Computed values

formula & symmetry & case & method & calculated smallest direct gap [eV] \\
\hline
LiSbO2 & Pmma & +1% biaxial strain in the (001) plane & DFT (PBE) & 2.064 \\
GeO$_7$Sc$_2$Sn & Cm & - & mBJ & 5.514 \\